Computed values

At the LAK on r²SCAN geometries level, an O atom (bonded to 4 Ga; to 3 Ga without the defect; 2.71 Å from the defect) at interstitial H (charge -1; as H on metal; nearest metals Ga at 1.5 Å, Ga at 2.6 Å, Ga at 2.6 Å, In at 2.9 Å and Zn at 3.2 Å) in amorphous In-Ga-Zn oxide (In:Ga:Zn = 1:4:1) (remark: such values missed their lab check; a learned potential made the glass; usually not the lowest form at this charge; includes a lasting rearrangement of the glass) shows a quadrupole coupling C_Q of ¹⁷O of 1.95 MHz.
At the LAK on r²SCAN geometries level, an O atom (bonded to 3 Zn; to 1 In and 3 Zn without the defect; 2.67 Å from the defect) at interstitial H (charge -1; as a hydroxyl; nearest metals Zn at 2.5 Å, Zn at 2.5 Å, In at 2.7 Å, Zn at 2.7 Å and Zn at 2.8 Å) in amorphous In-Ga-Zn-O (In:Ga:Zn = 1:1:4) (remark: such values missed their lab check; a learned potential made the glass; metals trap two of the electrons, and in HSE06 such forms are almost never as stable as charge +1; includes a lasting rearrangement of the glass) shows a quadrupole coupling C_Q of ¹⁷O of 2.86 MHz.
According to DFT (r2SCAN), an O atom (bonded to 4 In; 3.48 Å from the defect) at interstitial H (charge -1; as a hydroxyl; nearest metals In at 2.4 Å, In at 2.6 Å, In at 2.6 Å, In at 2.9 Å and In at 2.9 Å) in In₂O₃ in the amorphous state (remark: such values missed their lab check; a learned potential made the glass; it may ionize in a larger cell; metals trap two of the electrons, and in HSE06 such forms are almost never as stable as charge +1; includes a lasting rearrangement of the glass) has a quadrupole coupling C_Q of ¹⁷O of 2.51 MHz and a field-gradient asymmetry η of 0.43.
At the DFT (r2SCAN) level, an O atom (bonded to 4 Zn; 2.99 Å from the defect) at interstitial H (charge +1; as a hydroxyl; nearest metals Zn at 2.5 Å, Zn at 2.5 Å, Zn at 2.6 Å, Zn at 2.8 Å and Zn at 2.9 Å) in amorphous oxide of Ga and Zn in the atomic ratio 1:5 (remark: such values missed their lab check; a learned potential made the glass; includes a lasting rearrangement of the glass) shows a quadrupole coupling C_Q of ¹⁷O of 2.04 MHz and a field-gradient asymmetry η of 0.84.